crystal & case & method & remark & result \\
\hline
In_Si in TaSi2(10-12) (Si termination, depth 4.2 Å) & - & RPBE on rescaled rev-vdW-DF2 geometries & the same calculation in rev-vdW-DF2 missed its lab check on pure metals & substitution energy E_sub with InH3 gas minus 3/2 H2 as the In reservoir and solid Si as the Si reservoir 0.40 eV \\
Cl-terminated Si(100)-(2×1), one Cl per surface dimer atom & reaction Cl* + SiMe3(NMe2) → NMe2* + SiMe3Cl (SiMe3(NMe2) = (dimethylamino)trimethylsilane), surface cell area 1.18 nm² & r²SCAN+rVV10 & - & dTS(Si–Cl) of the bond formed in the reaction 2.33 Å; dTS(N–Si) of the bond formed in the reaction 1.85 Å; Cl–Si separation at the saddle point for the bond that breaks 2.92 Å; Si–N separation at the saddle point for the bond that breaks 2.32 Å; lower bound for the imaginary normal-mode frequency of the first-order saddle point 124 cm⁻¹; ZPE contribution to the energy of the transition state measured from the separated reactants 0.12 eV \\
cyclo[CCCH2CHCHCCHCH]* on Rh(111) & - & optB88-vdW//rev-vdW-DF2 & the same calculation in rev-vdW-DF2 missed its lab check & ΔEf [CH4(g)/H2(g) reference] 8.01 eV \\
unsupported 6-cation-layer slab model of the rutile (P42/mnm) TiO2 (100) surface & biaxial strain ε = -2%, bare surfaces & r²SCAN+rVV10 & not checked against measurements & surface energy per unit area (mean of both faces, relative to the equally strained crystal) 1.2 J m⁻²; magnitude of the vacuum-level step across the film 0.01 eV \\
Ti-site Cu in amorphous Ti42C17N41 & arithmetic mean over sites & PBEsol on r²SCAN geometries & not checked against measurements; a learned potential made the glass; some hops end in hardly any well; some hops differ from the host atom's; sites were chosen for an easy hop of the host's atom & vacancy-hop activation energy relative to Ti self-diffusion (migration barrier difference minus binding energy) -0.89 eV \\
SiH2 adsorbate on a bare germanium (100) substrate, p(2×2) buckled-dimer surface & non-dissociative adsorption, θ = 0.78 nm⁻² & r²SCAN+rVV10 & - & d_min(Si_ads-Ge_surf) 2.36 Å; largest Δr(Si–H) upon adsorption -0.038 Å \\
monoclinic Ga2O3 & point defect Cu_Ga, at the Ga site with 6 O neighbors (average distance 2.00 Å), spin moment 3 μB in the +1 charge state and 2 μB in the 0 charge state & DD-r²SCAN & such values missed their lab check & luminescence band width at 0 K for capture of an electron by the defect with charge +1 0.59 eV \\
(10-10) surface of AlN with one NH2 group bonded to each outermost aluminum and one hydrogen atom to each outermost nitrogen & band of the Al-N stretch of NH2 bonded to Al (mixed with the rock of NH2 bonded to Al; motion of the slab's own bonds; the higher in wavenumber of 2 such; one mode per cell) at the reacting site before the step N-H* + MoO2Cl2 → N-MoO2Cl* + HCl, 0.9 nm² surface cell & rev-vdW-DF2 & - & average length of the stretching bonds 1.844 Å \\
O vacancy near the monoclinic-HfO2(001)/amorphous-SiO2 interface & 6.2 Å into the amorphous SiO2 from interface 2, at a site bonded to 2 Si, Fermi level at the VBM of monoclinic HfO2, against O2 molecules & r2SCAN & one site in one model; includes a wider rearrangement of the stack; not checked against measurements & defect formation energy in charge state +1 4.24 eV \\
aqueous cleavage of the Sn-O bond of Sn(OH)3-OGa(OH)2(H2O) (a cluster model of an oxide of In, Ga, Zn or Sn, such as IGZO or ITO) by acid hydrolysis with H3O⁺ & 1 M etchant, +3 explicit H2O, hydrolytic cleavage & ωB97M-V/SMD//B3LYP-D4 & this method missed its lab check; includes the metal's uptake of water; the metal may hold too few waters; forms with a further bridge, which can be much lower, were left out & G(reactant complex) − G(separated reactants) at 25 °C -66.0 kJ/mol; Gibbs energy of the transition state relative to the separated reactants (Sn-O breaks and H transfer, 25 °C) -22.4 kJ/mol; ΔG(separated reactants → product complex) at 25 °C -56.8 kJ/mol \\
I⁻ + CBr2⁺ ion-pair channel of gas-phase CBr2I under electron impact & - & ωB97M-V//ωB97X-D3(BJ) & not checked against measurements & thermodynamic threshold (T = 0 K) 7.52 eV \\
hydroxylated m-HfO2(-111) slab with 2.3 singly coordinated and 2.3 bridge-bonded OH groups per nm² of surface & surface Hf atom (bonded to 6 O, and to N of the adsorbate; 1.5 Å below the adsorbate-free surface's top heavy atom) beside intact adsorbed SiMe2(NMe2)2, surface coverage 0.76 nm⁻² & r²SCAN ΔSCF on r²SCAN+rVV10 geometries & its lab check passed, but had no case like this; less sure for a transition metal in a compound & ΔEB(Hf 4f7/2) relative to the substrate line 0.24 eV; Hf 4f7/2 CLS in the initial-state approximation, relative to the substrate peak 0.23 eV; relaxation contribution to the Hf 4f7/2 chemical shift with respect to the substrate peak 0.01 eV \\
elementary step CH2C(O)CHC(O)O* + * → CH2C(O)CHCO* + O* on Cu(111) & - & harmonic transition-state theory on rev-vdW-DF2 & this method missed its lab check on barriers & log10 of the forward rate constant in s⁻¹ at 200 °C 2.1; log10 of the forward rate constant in s⁻¹ at 300 °C 4.1; log10 of the forward rate constant in s⁻¹ at 400 °C 5.6; log₁₀(k_−1/s⁻¹), reverse step, per site with θ = 1 for each reacting adsorbate, T = 300 °C 11.2 \\
Y2O3 in the amorphous state & reaction Y-O + H2O → Y-OH + H-O of one molecule with one Y-O bond, for cleavage of one 2.32 Å bond selected for a low transition-state energy, where the attacked Y has 6 O neighbors and the departing O has 3 Y neighbors, with angles of 96° and 131° to the bond at that O & PBE0-D3(BJ) on r²SCAN+rVV10 geometries & a learned potential made the glass; the molecule falls apart with no barrier & calculated band gap Eg of the simulation cell (Γ point, product) 6.05 eV \\
TiO2:Ta,N (rutile, 1 Ta_Ti + 1 N_O in 16 f.u.) & clamped single-domain crystal at 0 K, lowest-energy atomic arrangement found, optimized at zero stress, space group Cm, referred to ideal rutile axes a ≤ b & r²SCAN+rVV10 with PBEsol's Born charges and ε∞ & this method missed its lab check; functionals disagree over twofold along one direction; functionals disagree on how polar it is; the cell is polar, so this may be a frozen ferroelectric's response; undoped rutile TiO2 comes out much too soft & ⟨εs⟩ 287; total (electronic + ionic) dielectric constant along a 240; static dielectric tensor component εbb 240; static dielectric constant along c 380 \\
an O vacancy in amorphous In-Ga-Zn oxide (In:Ga:Zn = 10:1:1) & mean over samples & HSE06 + transition-state theory with r²SCAN prefactors & a learned potential made the glass; not checked against measurements & activation energy of the defect diffusion coefficient, charge +2, 100–400 °C 1.26 eV \\